| Compound | System | Theory | Remark | O 1s XPS binding energy shift (initial-state approximation) referenced to the mean of all O sites in the defect-free film [eV] | Initial-state O 1s core-level binding energy shift relative to the same atom in the defect-free structure [eV] |
|---|---|---|---|---|---|
| a-In–Ga–Zn–O with cation ratio In:Ga:Zn = 2:1:3 | O atom (bonded to 1 In, 1 Ga and 2 Zn; 2.66 Å from the defect) at an O vacancy holding one H (charge -1; as H on metal; the missing O was bonded to 2 In and 1 Ga; nearest metals In at 1.9 Å, Ga at 1.9 Å, In at 2.4 Å, Zn at 2.6 Å and Zn at 3.3 Å) | r2SCAN | not checked against measurements; a learned potential made the glass; it may ionize in a larger cell; metals trap two of the electrons, and in HSE06 such forms are almost never as stable as charge +1; without the cell's charged background, about 0.2 eV higher per unit of positive charge; with the core hole its sign may differ | 0.06 | -0.01 |
| a-Ga-Zn-O (cation ratio Ga:Zn = 1:1) | O atom (bonded to 1 Ga and 2 Zn; 3.04 Å from the defect) at an O vacancy holding one H (charge -1; as H on metal; the missing O was bonded to 2 Ga and 1 Zn; nearest metals Zn at 1.7 Å, Ga at 1.7 Å, Ga at 2.1 Å, Zn at 3.4 Å and Ga at 3.5 Å) | r2SCAN | not checked against measurements; a learned potential made the glass; metals trap two of the electrons; without the cell's charged background, about 0.2 eV higher per unit of positive charge; with the core hole its sign may differ | -0.64 | 0.00 |
| amorphous In-Ga oxide (In:Ga = 1:2) | O atom (neighbours Ga at 1.86 Å (which has 4 O), Ga at 1.87 Å (5 O), Ga at 1.91 Å (4 O); 3.06 Å from the defect) at an O vacancy (charge +2; the missing O was bonded to 2 Ga; nearest metals Ga at 1.9 Å, Ga at 2.7 Å, Ga at 2.8 Å, In at 2.8 Å and Ga at 3.1 Å) | r2SCAN | not checked against measurements; a learned potential made the glass; without the cell's charged background, about 0.2 eV higher per unit of positive charge; with the core hole its sign may differ | 0.35 | -0.34 |
| a-In-Ga-O (cation ratio In:Ga = 2:1) | O atom (bonded to 4 In; to 3 In without the defect; 3.92 Å from the defect) at an O vacancy (charge +2; the missing O was bonded to 3 In and 1 Ga; nearest metals Ga at 1.8 Å, In at 2.1 Å, In at 2.1 Å, In at 2.6 Å and Ga at 3.8 Å) | r2SCAN | not checked against measurements; a learned potential made the glass; includes a lasting rearrangement of the glass; without the cell's charged background, about 0.2 eV higher per unit of positive charge; with the core hole its sign may differ | 0.02 | 0.51 |
| a-In–Ga–Zn–O with cation ratio In:Ga:Zn = 2:3:1 | O atom (bonded to 2 In, 1 Ga and 1 Zn; 3.09 Å from the defect) at interstitial H (charge +1; as a hydroxyl; nearest metals Zn at 2.3 Å, Zn at 2.4 Å, Ga at 2.4 Å, Ga at 2.5 Å and In at 3.0 Å) | r2SCAN | not checked against measurements; a learned potential made the glass; without the cell's charged background, about 0.2 eV higher per unit of positive charge; with the core hole its sign may differ | 0.42 | 0.09 |
| amorphous In-Ga-Zn oxide (In:Ga:Zn = 10:1:1) | O atom (bonded to 3 In and 1 Ga; 3.14 Å from the defect) at interstitial H (charge -1; as H on metal; nearest metals In at 1.8 Å, Ga at 2.3 Å, In at 2.9 Å, In at 2.9 Å and In at 3.7 Å) | r2SCAN | not checked against measurements; a learned potential made the glass; usually not the lowest form at this charge; without the cell's charged background, about 0.2 eV higher per unit of positive charge; with the core hole its sign may differ | 0.28 | -0.02 |
| a-In–Ga–Zn–O with cation ratio In:Ga:Zn = 3:1:1 | O atom (bonded to 2 In and 2 Ga; 3.98 Å from the defect) at interstitial H (charge -1; as H on metal; nearest metals In at 1.9 Å, In at 2.0 Å, Zn at 2.7 Å, Ga at 2.9 Å and In at 3.4 Å) | r2SCAN | not checked against measurements; a learned potential made the glass; usually not the lowest form at this charge; without the cell's charged background, about 0.2 eV higher per unit of positive charge; with the core hole its sign may differ | 0.78 | 0.08 |
| a-In-Zn-O (cation ratio In:Zn = 1:1) | O atom (bonded to 2 In and 2 Zn; 3.03 Å from the defect) at interstitial H (charge +1; as a hydroxyl; nearest metals Zn at 2.3 Å, Zn at 2.3 Å, Zn at 2.6 Å, In at 2.6 Å and In at 2.8 Å) | r2SCAN | not checked against measurements; a learned potential made the glass; without the cell's charged background, about 0.2 eV higher per unit of positive charge; with the core hole its sign may differ | 0.37 | -0.01 |
| a-In–Ga–Zn–O with cation ratio In:Ga:Zn = 1:1:2 | O atom (bonded to 2 In and 1 Ga; 2.82 Å from the defect) at interstitial H (charge +1; as a hydroxyl; nearest metals Ga at 2.5 Å, In at 2.6 Å, In at 2.7 Å, Ga at 2.9 Å and Zn at 3.0 Å) | r2SCAN | not checked against measurements; a learned potential made the glass; without the cell's charged background, about 0.2 eV higher per unit of positive charge; with the core hole its sign may differ | 0.08 | 0.12 |
| a-In–Ga–Zn–O with cation ratio In:Ga:Zn = 5:1:3 | O atom (bonded to 2 In, 1 Ga and 1 Zn; 2.54 Å from the defect) at an O vacancy (charge +2; the missing O was bonded to 2 In and 2 Zn; nearest metals In at 2.3 Å, In at 2.5 Å, Zn at 2.5 Å, Zn at 2.7 Å and Zn at 2.8 Å) | r2SCAN | not checked against measurements; a learned potential made the glass; includes a lasting rearrangement of the glass; without the cell's charged background, about 0.2 eV higher per unit of positive charge; with the core hole its sign may differ | 0.64 | 0.26 |
| a-Ga-Zn-O (cation ratio Ga:Zn = 5:1) | O atom (bonded to 2 Ga and 1 Zn; 3.61 Å from the defect) at interstitial H (charge -1; as a hydroxyl; nearest metals Ga at 2.4 Å, Ga at 2.5 Å, Ga at 2.9 Å, Ga at 3.0 Å and Ga at 3.2 Å) | r2SCAN | not checked against measurements; a learned potential made the glass; metals trap two of the electrons; includes a lasting rearrangement of the glass; without the cell's charged background, about 0.2 eV higher per unit of positive charge; with the core hole its sign may differ | -0.26 | -0.02 |
| a-Ga-Zn-O (cation ratio Ga:Zn = 2:1) | O atom (bonded to 2 Ga and 1 Zn; 3.44 Å from the defect) at interstitial H (charge -1; as a hydroxyl; nearest metals Ga at 2.4 Å, Zn at 2.5 Å, Zn at 2.6 Å, Zn at 2.6 Å and Ga at 2.7 Å) | r2SCAN | not checked against measurements; a learned potential made the glass; metals trap two of the electrons; includes a lasting rearrangement of the glass; without the cell's charged background, about 0.2 eV higher per unit of positive charge; with the core hole its sign may differ | 0.04 | 0.25 |